Computed values

Crystal & Symmetry & System & Theory & Remark & Result \\
\hline
the transition state of the gas-phase silylation Zn(C2H5)2 + Si2H6 → Zn(C2H5)(SiH3) + SiH3CH2CH3 & - & singlet path & ωB97X-D3(BJ) & - & r_Zn–C (breaking bond) 2.13 Å; bond order (Mayer) of the Zn–C bond undergoing cleavage 0.51; length of the breaking Si–Si bond 2.68 Å; Mayer bond order of the scissile Si–Si bond 0.45; distance between the Zn and Si atoms of the bond being made 2.46 Å; Mayer bond index for the forming Zn-Si bond 0.57 \\
amorphous In-Ga oxide (In:Ga = 3:1) & - & O atom (bonded to 3 In; 2.72 Å from the defect) at an O vacancy (charge +2; the missing O was bonded to 3 In; nearest metals In at 2.2 Å, In at 2.3 Å, In at 2.3 Å, In at 3.6 Å and In at 3.6 Å) & LAK on r2SCAN geometries & such values missed their lab check; a learned potential made the glass & C_Q(¹⁷O) 2.58 MHz \\
Si & - & Pd on a lattice site, total magnetic moment 0 μB for q = +2 and 1 μB for q = +1 & DD-r2SCAN + one-dimensional multiphonon theory with HSE06 coupling & such values missed their lab check badly, and real capture can be far faster & direct MPE hole capture cross section at 300 K (initial charge +1) 2.1e-16 cm² \\
gaseous Hf(CH2Ph)Cl3 & - & name: (benzyl)trichlorohafnium & binary-encounter-Bethe (BEB) theory on Hartree-Fock orbitals with an ωB97M-V threshold & not checked against measurements; Hartree-Fock's electronic state may differ from DFT's & total ionization cross section at an incident electron energy of 10 eV 0.281 Å²; total ionization cross section at an incident electron energy of 12 eV 0.983 Å²; total ionization cross section at an incident electron energy of 15 eV 3.65 Å²; total ionization cross section at an incident electron energy of 20 eV 9.77 Å²; total ionization cross section at an incident electron energy of 30 eV 18.3 Å²; total ionization cross section at an incident electron energy of 50 eV 25.5 Å² \\
the gas-phase reaction Ag(hfac)(N2) → Ag(hfac) + N2 & - & hfac: hexafluoroacetylacetonato & PBE0-D3(BJ) & - & length of the Ag-N bond to the dissociating ligand before dissociation 2.127 Å; total WMBO to the leaving ligand 0.29; relaxed bond force constant k$_{relaxed}$ for the bond that dissociates 67 N/m; Σq_Bader over the atoms of the leaving ligand, reactant state 0.01 e; vertical bond dissociation energy, electronic energy only 47 kJ/mol \\
gas-phase dissociative ionization e⁻ + SiMe2(OiPr) → SiMe(OiPr) + CH3⁺ + 2 e⁻ & - & - & r2SCAN-D4//ωB97X-D3(BJ) & not checked against measurements & thermochemical onset at 0 K 12.43 eV \\
gas-phase ion-pair formation e⁻ + MoO(OEt) → MoO⁻ + OEt⁺ (rearranged) + e⁻ & - & - & ωB97M-V//ωB97X-D3(BJ) & not checked against measurements; a ground state's spin is unsure & thermochemical onset at 0 K 9.54 eV \\
bilayer of WSSe (Se-W-S from the bottom) on WSSe (S-W-Se from the bottom) in AbA CbC stacking & - & sites labeled bottom to top, uppercase for anions and lowercase for cations & optB86b-vdW & not checked against measurements & interlayer shear mode frequency in the rigid-layer approximation 9.0 cm-1; rigid-layer breathing mode frequency 24.5 cm-1 \\
CuAl & No. 12 & Al-rich by 0.2 at.%, β = 125° & RPBE + transition-state theory with r2SCAN vibrations & the same calculation in r2SCAN missed its lab check on diffusion in compounds; leaves out a mechanism that could be faster; a lower path may exist & Arrhenius activation energy of the b-axis net-transport diffusion coefficient (not the tracer one) of Cu at 300 °C 1.24 eV; log₁₀ of the b-axis Cu diffusivity for net mass transport (not the tracer diffusivity) in cm²/s at 100 °C -19.8; log₁₀ of the b-axis Cu diffusivity for net mass transport (not the tracer diffusivity) in cm²/s at 300 °C -13.9; log₁₀ of the b-axis Cu diffusivity for net mass transport (not the tracer diffusivity) in cm²/s at 400 °C -12.3 \\
gas-phase dissociation dmp → (CH3)2NCH2CH2CH + H & - & parent molecule: 3-dimethylaminopropyl radical & ωB97M-V//ωB97X-D3(BJ) & not checked against measurements; a ground state's spin is unsure & BDE at 0 K 4.62 eV \\
aqueous cleavage of the Si-O bond of Si(CH=CH2)(OH)2-OSiH3 (a cluster model of a low-k film or a silane's monolayer) by OH⁻ & - & extra explicit waters: 3, etchant: 1 M, mechanism: associative & LC-ωPBE-D3(BJ)/SMD//B3LYP-D4 & this method missed its lab check; the change with temperature is unreliable & decadic logarithm of the Eyring–Polanyi rate per bond in s⁻¹ at 80 °C with etchant at 1 mol dm⁻³ 3.4 \\
perovskite compound PbSnO$_3$ & - & fully relaxed, R3c, pseudocubic setting, a ≤ b ≤ c & PBEsol & - & length of lattice vector a 4.083 Å; unit-cell edge length b 4.083 Å; c lattice parameter 4.083 Å; cell volume per formula unit 68.08 Å3 \\
pristine (100) surface of TiN & - & bis(ethylcyclopentadienyl)ruthenium adsorbed on a full inhibitor layer of acetic acid (bound by AcOH → C2H3O2* + ½ H2; 5.6 per nm²), A = 1.78 nm² per cell & transition-state theory on optB88-vdW//r2SCAN+rVV10 & not checked against measurements; with estimated vibrations & log10 of the rate coefficient for molecular desorption in s⁻¹ at 150 °C 10.5; log10 of the rate coefficient for molecular desorption in s⁻¹ at 250 °C 12.0; log10 of the rate coefficient for molecular desorption in s⁻¹ at 350 °C 13.0 \\
hydroxylated (-111) surface of monoclinic HfO$_2$ with 2.3 terminal OH/nm² and 2.3 bridging OH/nm² & - & band of the umbrella of CH3 bonded to Si (3 modes per cell) at the reacting site after the step O-H* + SiMe3(NMe2) → O-SiMe3* + HNMe2, in-plane cell area of 1.3 nm² & PBEsol & not checked against measurements; the product may have lower forms & IR band intensity per simulation cell (electric field along the surface normal) 15 km/mol \\
appearance of O⁺ from gaseous IrOBr$_2$ under electron impact (co-products: IrBr$_2$ + 2 e⁻) & - & - & ωB97M-V//ωB97X-D3(BJ) & not checked against measurements & thermochemical onset at 0 K 17.83 eV \\
InP & No. 216 & (111) equi-biaxial tensile straining with free Poisson relaxation perpendicular to the plane & RPBE & not checked against measurements & theoretical strength σ$_{th}$ under biaxial loading (first maximum of true stress vs. strain) 9.27 GPa; engineering strain at the ideal biaxial strength 18 % \\